We ran PBE on the TaNbAsP (010) surface (No. 44) (6.8-Å-thick slab) and found that its mean nearest-neighbour distance is 2.522 Å, its vertical distance between the film's topmost and bottommost nuclei is 5.644 Å and its shortest nearest-neighbor distance is 2.475 Å.
We ran PBE on the (110) surface of Ru (Fm-3m) (6.7 Å film) and found that its mean nearest-neighbour distance is 2.570 Å, its vertical distance between the film's topmost and bottommost nuclei is 5.100 Å and its shortest nearest-neighbor distance is 2.550 Å.
We ran PBEsol on the Rh (311) surface (No. 225) (6.8-Å-thick slab) and found that its mean nearest-neighbour distance is 2.577 Å, its vertical distance between the film's topmost and bottommost nuclei is 5.382 Å and its shortest nearest-neighbor distance is 2.569 Å.
We ran PBEsol on the (0001) surface plane of quartz (SiO2) (No. 154) (7.3-Å-thick slab) and found that its mean nearest-neighbour distance is 1.587 Å, its vertical distance between the film's topmost and bottommost nuclei is 6.448 Å and its shortest nearest-neighbor distance is 1.520 Å.
We ran PBEsol on the (110) surface plane of Fe-Pt-Co compound Fe2PtCo (No. 47) (8.5-Å-thick slab) and found that its mean nearest-neighbour distance is 2.433 Å, its vertical distance between the film's topmost and bottommost nuclei is 6.558 Å and its shortest nearest-neighbor distance is 2.359 Å.
When a 2D sheet of 1T-PtSSe (2 layers thick) is calculated with PBE+D3(BJ), the mean nearest-neighbour distance is 2.445 Å, the thickness between the outermost atoms is 7.413 Å and the mean interlayer spacing ⟨d⟩ is 4.867 Å.
When the (10-10) surface plane of Li2ZrF6 (lithium zirconium fluoride) (No. 162) (4.3-Å-thick slab) is calculated with PBEsol, the mean nearest-neighbour distance is 1.939 Å, the vertical distance between the film's topmost and bottommost nuclei is 2.828 Å and the shortest nearest-neighbor distance is 1.896 Å.
When the (001) surface plane of Ni3In2Sb2 (nickel indium antimonide) (No. 12) (5.1-Å-thick slab) is calculated with PBE, the mean nearest-neighbour distance is 2.543 Å, the vertical distance between the film's topmost and bottommost nuclei is 3.025 Å and the shortest nearest-neighbor distance is 2.445 Å.